At the AM05 level, orthorhombic GaAlO₃ (space group #63) (remark: doubtful: it includes the strain energy of another functional's geometry) shows an energy of formation of -2.25 eV per atom.